PBEsol gives trigonal Ge5Si (P3m1, No. 156) ((11-20) biaxial strain, ε = +1.5%) a mean atomic volume of 22.8 Å^3/atom. PET-OMat-S (machine-learned potential) gives trigonal NbZr2CN2 (P3m1, No. 156) an elastic stiffness constant C44 of 164.7 GPa, a VRH Poisson's ratio of 0.261, a longitudinal sound speed in the polycrystalline material of 7.678 km/s, a transverse acoustic velocity vT in polycrystalline form of 4.368 km/s and a θD^el of 631.8 K. PBEsol gives InGaPAs (R3m) (remark: without LO-TO splitting) a highest Γ-point phonon frequency of 315 cm^-1. PBEsol gives HfTi3O8 (C222) (+2.25% uniaxial strain along [100]) a lattice parameter a of 5.519 Å, a unit-cell parameter b of 9.755 Å, a c of 5.349 Å, a ρ of 5.191 g/cm3, a ⟨dNN⟩ of 1.946 Å and a shortest center-to-vertex distance in the Ti coordination polyhedron of 1.920 Å.